Simulation summary

formula & system & functional & result \\
\hline
layered hexagonal (held flat) GaN with Ca on 4.17% of the cation sites and Si on 4.17% of the cation sites & stress-free, one quasi-random Ga44Ca2Si2N48 cell & r2SCAN+rVV10 & effective coordination number of Ga 3.6; mean bond length of Ga 1.948 Å; effective coordination number of Ca 4.6; mean bond length of Ca 2.234 Å; effective coordination number of Si 4.4; mean bond length of Si 1.853 Å \\
wurtzite GaN with Zn on 4.17% of the cation sites and Si on 4.17% of the cation sites & stress-free, one quasi-random Ga44Zn2Si2N48 cell & r2SCAN+rVV10 & effective coordination number of Ga 4.0; mean bond length of Ga 1.942 Å; effective coordination number of Zn 4.0; mean bond length of Zn 2.015 Å; effective coordination number of Si 4.0; mean bond length of Si 1.776 Å \\